Calculated properties

| formula | space group | system | theory | remark | result | lab value |
|---|---|---|---|---|---|---|
| Cd2Zn4S2Te3Se | No. 8 | - | PET-MAD-S 1.6 (machine-learned potential) | - | bulk modulus 52 GPa | - |
| MnAsSe | P21/c | - | HSE | doubtful: it includes the strain energy of another functional's geometry | formation energy 0.06 eV per atom | - |
| (110) gallium arsenate surface | No. 20 | film 5.0 angstroms in thickness | PBEsol+D3(BJ) | doubtful: it includes the strain energy of another functional's geometry | surface energy 0.55 J/m² | - |
| MgLa2GeO6 | No. 148 | substitutional copper impurity at the germanium site, 1 out of 4 | HSE03 | - | calculated widest gap near the Fermi level 3.490 eV; calculated gap between filled and empty levels 0.610 eV; net spin moment of the cell 1 μB; largest spin moment on one atom 0.531 μB | - |
| (010) hafnium diantimonide surface | No. 58 | film 18.7 angstroms in thickness | r²SCAN+SOC | - | density of states within about 0.2 eV of the Fermi level 0.470 states/eV per atom | - |
| (010) ordered Ga0.5Al0.5N surface | No. 33 | film 9.4 angstroms in thickness | TASK | - | electron affinity 1.99 eV | - |
| (100) BaIn4Bi2 surface | No. 136 | film 9.1 angstroms in thickness | GGA-PBEsol | doubtful | density of states within about 0.2 eV of the Fermi level 0.413 states/eV per atom | - |
| (10-10) NbAu2 surface | No. 191 | film 16.0 angstroms in thickness | WC | - | calculated band gap 0.00 eV | - |
| Co3Rh2PtNi2 | No. 8 | - | r²SCAN | - | formation energy -0.02 eV per atom | - |
| GeSiC2 | R3m | neutral Si vacancy, 28-atom cell | HSEsol | - | calculated widest gap near the Fermi level 0.709 eV; calculated gap between filled and empty levels 0.357 eV | - |
| ScCoZn | No. 157 | neutral scandium vacancy, 27-atom supercell, referenced to the pure elements | GGA-PBEsol | - | formation energy 2.16 eV | - |
| BeCdPb2As4 | I-42m | - | HSE | - | calculated band gap 0.00 eV | - |
| CaSn2O4 | No. 74 | - | r²SCAN+rVV10 | - | calculated widest gap near the Fermi level 1.669 eV; calculated gap between filled and empty levels 1.669 eV | - |
| Mg6STe3Se2 | C2/m | - | GGA-PBEsol | - | volume 22.5 Å³ per atom | - |
| MgHfTiO5 | No. 36 | - | GGA-PBEsol | doubtful | mean electron effective mass 2.41 electron masses | - |
| In3AlGa2P6 | Cm | - | GFN1-xTB (tight binding) | - | longitudinal speed of sound in a polycrystal 5.327 km/s; transverse speed of sound in a polycrystal 2.817 km/s; elastic Debye temperature 325.5 K | - |
| ordered Zr0.5Ti0.5PdCuIn | No. 115 | substitutional niobium impurity at the zirconium site, 1 out of 4 | r²SCAN | - | lattice constant a 4.504 Å; lattice constant c 6.425 Å; mean distance from the doped site to its 14 nearest neighbours 2.947 Å; change in volume per atom -0.792 % | - |
| (110) Cu2In2Sb surface | No. 12 | film 10.5 angstroms in thickness | r²SCAN | doubtful: it includes the strain energy of another functional's geometry | surface energy 0.24 J/m² | - |
| Ca2In8Sn | No. 65 | substitutional scandium impurity at the calcium site, 1 out of 6 | optPBE-vdW | doubtful: it includes the strain energy of another functional's geometry | substitution energy 0.47 eV | - |
| Sr2LaYO8 | No. 8 | - | SevenNet-l3i5 (machine-learned potential) | - | bulk modulus 62 GPa | - |
| (101) HfZr4Zn surface | No. 123 | film 12.2 angstroms in thickness | r²SCAN | - | surface energy 1.85 J/m² | - |
| FeCoPt6 | No. 225 | - | HSE | - | volume 14.7 Å³ per atom | - |
| (100) PdAu surface | No. 51 | film 4.7 angstroms in thickness | GGA-PBEsol | - | surface energy 1.33 J/m² | - |
| (10-11) aluminum diboride surface | No. 191 | film 10.2 angstroms in thickness | r²SCAN | doubtful | work function 4.28 eV | - |
| L10 VIr | P4/mmm | (101) surface, 4.4 Å film | r²SCAN+D3(BJ)-ATM | doubtful: it includes the strain energy of another functional's geometry | surface energy 2.69 J/m² | - |
| (100) NiCu3 surface | No. 139 | film 3.6 angstroms in thickness | r²SCAN | - | calculated band gap 0.00 eV | bulk Cu0.75Ni0.25 (alloy, Fm-3m): band gap 0 eV (metallic, no gap) |
| PdIn2 | C2/m | Sn substituting for In (11-fold site), 1 in 24 | r²SCAN | - | density of states within about 0.4 eV of the Fermi level 0.352 states/eV per atom | - |
| (100) Ag4Cu surface | No. 63 | film 7.9 angstroms in thickness | r²SCAN | - | surface energy 1.05 J/m² | - |
| Sn2Si2Ge3 | No. 8 | substitutional indium impurity at the tin site (site 2 of 4), 1 out of 12 | r²SCAN+D3(BJ) | - | substitution energy 0.24 eV | - |
| Hf4ZnInC2 | No. 187 | - | r²SCAN+SOC | - | density of states within about 0.4 eV of the Fermi level 0.438 states/eV per atom | - |
| (101) V8Sn surface | No. 139 | film 5.8 angstroms in thickness | r²SCAN | - | density of states within about 0.2 eV of the Fermi level 1.295 states/eV per atom | - |
| antimony sulfoiodide | No. 12 | neutral antimony on the iodine site, 36-atom supercell, referenced to the pure elements | HSE06+D3(BJ) | doubtful: it includes the strain energy of another functional's geometry | formation energy 2.63 eV | - |